{"formula": "NH2/NH-terminated β-Si3N4(0001) (6.0 NH2/nm², 6.0 NH/nm²)", "case": "etch step (*N)SiF3 + COF2(g) → *N(COF) + SiF4(g) (COF2 breaking the last Si-N back bond; once the site has reacted with 2 HF; the site also has a dative bond), 1.50 nm² surface cell", "xc": "r2SCAN+rVV10", "remark": "other bonds change too; the reference surface relaxed to a lower form", "length of the new N-C bond in the product [Å]": 1.34}